Computed values

PET-OMat-S (machine-learned potential) gives Au5InSb (space group No. 123) a volume per atom of 21 A^3/atom.
HSE06 predicts that In3GaSeS3 (space group No. 6) (-3% biaxial strain in the (001) plane, other dimensions held) has a lowest optical-branch frequency at the BZ center (negative for an imaginary mode) of 43.01 cm⁻¹.
r2SCAN+SOC gives In2NSb (space group No. 156) (remark: doubtful) an average DOS within approximately ±0.4 eV of the Fermi level of 0.352 states/eV per atom.
PET-OMat-S (machine-learned potential) gives GaAl2As3 (space group Imm2) (at 4 GPa) a lattice thermal conductivity at 300 K, averaged over x, y and z of 42.59 W m⁻¹ K⁻¹ and a directionally averaged lattice thermal conductivity at 300 K without isotope scattering of 43.03 W m⁻¹ K⁻¹.
r2SCAN+SOC predicts that InGa3PAs3 (space group Amm2) has a theoretical direct gap Eg,dir of 0.439 eV.
PBEsol predicts that Zr2FeGe (space group P21/m) has a volume per atom of 17 A^3/atom.
HSE06 predicts that TaPt (space group Pmma) (-1% uniaxial strain along [001]) has an average DOS within approximately ±0.2 eV of the Fermi level of 0.624 states/eV per atom, a mean Fermi velocity ⟨vF⟩ of 4.693 10⁵ m/s, a ΔE vs. the undeformed cell of 2.114 meV per atom and a uniaxial tensile stress (negative in compression) of -4.051 GPa.
PBEsol predicts that Pd2B (space group No. 58) (-1.2% biaxial strain in the (100) plane) has a lowest optical-branch frequency at the BZ center (negative for an imaginary mode) of 98.44 cm⁻¹.